Computed values

| Crystal | Symmetry | Case | Functional | Typical Os–Os NN distance [Å] | Typical dNN(Os→Al) [Å] | Typical Al–Al NN distance [Å] |
|---|---|---|---|---|---|---|
| OsAl | Pm-3m | randomly located osmium vacancy defects (V_Os), 6.1 per 100 lattice sites, or 12% of the Os sites | DFT (PBEsol) | 2.93 | 2.56 | 2.90 |